{"compound": "niobium(III) nitride", "space_group": "Fm-3m", "system": "uniaxial strain ⊥ (110), zero transverse strain", "method": "RPBE", "remark": "not checked against measurements; in r2SCAN the structure is unstable, or nearly so, even before it's strained; earlier instabilities weren't tested", "ideal strength under uniaxial strain (first maximum of the true stress) [GPa]": 43.4, "critical engineering strain ε_c at peak tensile stress [%]": 33}